Crystal	Space group	Case	Functional	Remark	Result	expt.
Pt5Zn3	Cmmm	neutral missing zinc atom (next to 10 Pt and 2 Zn), 32 atoms/cell	r²SCAN	-	average outward displacement of the defect's nearest neighbors -0.028 Å; largest host-atom relaxation distance 0.111 Å	-
La5Ru3Al2	I213	neutral missing lanthanum atom (16-fold site), 40 atoms/cell	GGA-PBEsol	-	calculated gap between the highest occupied and lowest unoccupied levels 0.000 eV	-
Mg6CoNiO8	P4/mmm	neutral missing magnesium atom (site 3 of 3), 32 atoms/cell	EV93	-	calculated gap between the highest occupied and lowest unoccupied levels 0.000 eV	-
Ca6SbP5	P31m	-	r²SCAN	-	volume 25.6 A^3/atom	-
CoCuO3	R-3	(11-20) surface plane, t_film = 7.2 Å	HISS	-	net magnetization 0.27 μB/atom	-
L12 Fe3Ge	-	titanium replacing germanium, 1 of 8 replaced	GGA-PBEsol	doubtful	density of states within about 0.4 eV of the Fermi energy 0.882 states/eV per atom; spin polarization near the Fermi level -46.81 %; net magnetic moment of the simulation cell (spin only) 49.32 μ_B; maximum spin magnetic moment on a single atom 2.170 μ_B	-
Mg3RhCu2In3	-	(10-10) film, film thickness ~13 Å, plane indexed on the ordered lattice, Ga replacing the outermost In atoms	HSE	-	work function 3.78 eV	-
wurtzite MgSe	P63mc	Ir substituting for Mg, 6.25% Ir	HSE	-	calculated largest gap near E_F 2.129 eV; calculated gap between the highest occupied and lowest unoccupied levels 2.129 eV; net magnetic moment of the simulation cell (spin only) 3 μ_B; maximum spin magnetic moment on a single atom 1.802 μ_B	undoped MgSe (zinc blende, F-43m): band gap 4.05 eV (300 K)